DFT results

Crystal  System  Functional  Remark  Result
V_O defect in a stack of a-HfO2 sandwiched between TaN(001) electrodes, with added O at an areal density of 4.8 nm⁻²  in amorphous HfO2, 4.1 Å from the outermost electrode layer at interface 1, site with 3 Hf nearest neighbours, areal density 8.0×10¹³ cm⁻²  HSE06  one site in one model  defect-to-electrode electron transfer (Bader charge analysis) 1.03; nearest Hf-Hf distance spanning the vacancy 3.58 Å
Mg on Hf's site in a stack of orthorhombic Hf0.5Zr0.5O2 between TiN(111) electrodes with 5.6 more O per nm²  3.0 Å from the electrode's outer plane at interface 1, at a site bonded to 7 O, 6.3×10¹³ per cm²  PBEsol  one site in one model  defect-to-electrode electron transfer (Bader charge analysis) -0.72; qB(Mg), the net Bader charge 1.74 e
N_O in the Mo(110)/a-Al2O3/Mo(110) stack  in amorphous Al2O3, 4.9 Å from the outermost electrode layer at interface 1, site with 3 Al nearest neighbours, areal density 8.9×10¹³ cm⁻²  r2SCAN  one site in one model  defect-to-electrode electron transfer (Bader charge analysis) -0.06; qB(N), the net Bader charge -2.40 e; length of the shortest bond formed by the N atom, with Al 1.76 Å
O interstitial in a TiN(111)/amorphous HfO2/TiN(111) stack with 5.2 additional O per nm²  1.3 angstrom from the electrode's outer atomic plane at interface no. 2, 8.6×10¹³ per square centimetre  PBEsol  one site in one model; the defect moves or rebonds away from this site  defect-to-electrode electron transfer (Bader charge analysis) 0.05; qB(O), the net Bader charge -1.34 e
F_i in an m-ZrO2(010) stack with TiN(001) electrodes on both sides  1.9 angstrom from the electrode's outer atomic plane at interface no. 1, 9.2×10¹³ per square centimetre  PBEsol  one site in one model; the defect moves or rebonds away from this site  defect-to-electrode electron transfer (Bader charge analysis) -0.38; qB(F), the net Bader charge -0.77 e